DFT results

| Crystal | Space group | Theory | Remark | Heat of formation [eV atom⁻¹] |
|---|---|---|---|---|
| In4GaAs4Sb | I-4m2 | LDA | doubtful: it includes the strain energy of another functional's geometry | -0.16 |
| ZrCuInAl | Pmmm | LDA | - | -0.35 |
| Pb4MgTeSe4 | I4/m | r²SCAN+SOC | doubtful: it includes the strain energy of another functional's geometry | -0.67 |
| TiNbZn4 | F-43m | HSE06 | - | -0.11 |
| RbLi2As | R-3m | r²SCAN | - | -0.72 |
| MgPd2Zn3 | P6/mmm | WC | doubtful: it includes the strain energy of another functional's geometry | -0.44 |
| CsRbK2ZnAs2 | R3m | PET-OMat-S (machine-learned potential) | - | -0.44 |
| Zn2CdO3 | Immm | GGA-PBEsol | - | -0.74 |
| KSbTe2 | P4mm | PET-OMat-S (machine-learned potential) | - | -0.42 |
| PbSiO4 | P2221 | GGA-PBEsol | - | -1.65 |
| Ca2Ag3Ga | Cm | BEEF-vdW | - | -0.34 |
| cubic Hf3N4 | I-43d | LDA | - | -2.06 |
| Sr2CuRuFe2Si4 | C222 | r²SCAN | - | -0.39 |
| BeZnI2Br2 | C2 | r²SCAN+D3(BJ) | - | -1.05 |
| GeTe2 | I4/mmm | rVV10 | - | 0.02 |
| W2RhAg | I4/mmm | MACE-MPA-0 (machine-learned potential) | - | 0.36 |
| LiYC | F-43m | HSE06 | doubtful: it includes the strain energy of another functional's geometry | -0.23 |
| CaLaCu | Cmcm | WC | - | -0.05 |
| Ga2S5 | C2/m | rVV10 | - | -0.47 |
| InRhPdZn | F-43m | optB88-vdW | - | -0.43 |
| Ba2AlAsO6 | Fm-3m | LDA | - | -2.75 |
| Ca2AsN3 | Cmc21 | PBEsol+D3(BJ) | doubtful: it includes the strain energy of another functional's geometry | -0.78 |
| CoSnSb | F-43m | r²SCAN | - | 0.06 |
| MgTiRhGa | F-43m | GGA-PBEsol | - | -0.53 |
| ScRu6P4 | P-6m2 | GGA-PBEsol | - | -0.80 |
| In2GaSb3 | I-4m2 | r²SCAN | - | -0.22 |
| NaLi5H4At2 | C222 | optB88-vdW | - | -0.66 |
| MgHg4Te5 | I-4m2 | PET-MAD-S 1.6 (machine-learned potential) | - | -0.39 |
| Ba2N2Te | C2/m | MACE-MPA-0 (machine-learned potential) | - | -1.01 |
| TiSiC2 | P3m1 | WC | - | -0.13 |
| KClF2 | C2/m | GGA-PBEsol | - | -1.73 |
| RbH2I | Pmmn | r²SCAN | - | -0.89 |